Calculated properties

cubic quadruple perovskite CaMn$_7$O$_{12}$; LDA (remark: not the ground state); density of states within about 0.4 eV of the Fermi energy: 0.452 states/eV per atom; electron spin polarization in an energy window around E$_F$: -15.84 %; maximum local spin moment: 3.731 Bohr magnetons